First-principles data

Within PBEsol on HSE06 geometries, the gallium-magnesium pair (Ga_Al–Mg_Al) in theta-alumina (charge +1, spin 1, on the Al site with 4 O at a mean 1.77 Å and the Al site with 6 O at a mean 1.93 Å, about C1 symmetry, nucleus: O with 2 Al at 1.83 to 1.97 Å and 1 Mg at 2.10 Å, 3.18 Å from the atom with the most spin) is found to have an a_iso(¹⁷O) of -9.50 MHz, a ¹⁷O anisotropic HFCC A_aniso (A∥ = A_iso + 2A_aniso) of -34.3 MHz, a CQ(¹⁷O) of -6.51 MHz and a spin-up minus spin-down electron count in the atom's Voronoi cell of 0.465 electrons.